DFT results

SrEuAg2S2F2 (P4mm, no. 99) by r2SCAN → solar absorptance αs (opaque) 83 %, daylight transmittance of a 10 nm film 86 %, bandwidth of hyperbolic dispersion 0.00 eV, absorptive part ε2 of the interband dielectric function averaged from 800 to 2500 nm 1.1
La4GaCBi (Cmcm) by r2SCAN → solar absorptance αs (opaque) 54 %, daylight transmittance of a 10 nm film 31 %, bandwidth of hyperbolic dispersion 0.00 eV, absorptive part ε2 of the interband dielectric function averaged from 800 to 2500 nm 22
SrCa2SnO (P4/mmm) by r2SCAN → solar absorptance αs (opaque) 65 %, daylight transmittance of a 10 nm film 43 %, bandwidth of hyperbolic dispersion 0.00 eV, absorptive part ε2 of the interband dielectric function averaged from 800 to 2500 nm 7.0
Ba2Zn3Sb2O2 (I4/mmm, no. 139) by r2SCAN → solar absorptance αs (opaque) 67 %, daylight transmittance of a 10 nm film 49 %, bandwidth of hyperbolic dispersion 0.00 eV, absorptive part ε2 of the interband dielectric function averaged from 800 to 2500 nm 1.1
LiCeCu2P2 (P-3m1, no. 164) by r2SCAN → solar absorptance αs (opaque) 55 %, daylight transmittance of a 10 nm film 27 %, bandwidth of hyperbolic dispersion 0.00 eV, absorptive part ε2 of the interband dielectric function averaged from 800 to 2500 nm 9.2
Ru2TeSe3 (Pm, no. 6) by r2SCAN+rVV10 → solar absorptance αs (opaque) 52 %, daylight transmittance of a 10 nm film 25 %, bandwidth of hyperbolic dispersion 0.00 eV, absorptive part ε2 of the interband dielectric function averaged from 800 to 2500 nm 15
HgGaSbTe (R3m, no. 160) by r2SCAN+rVV10 → solar absorptance αs (opaque) 60 %, daylight transmittance of a 10 nm film 34 %, bandwidth of hyperbolic dispersion 0.00 eV, absorptive part ε2 of the interband dielectric function averaged from 800 to 2500 nm 3.9
telluronevskite (Bi3TeSe2) by r2SCAN+rVV10 → solar absorptance αs (opaque) 45 %, daylight transmittance of a 10 nm film 11 %, bandwidth of hyperbolic dispersion 0.00 eV, absorptive part ε2 of the interband dielectric function averaged from 800 to 2500 nm 18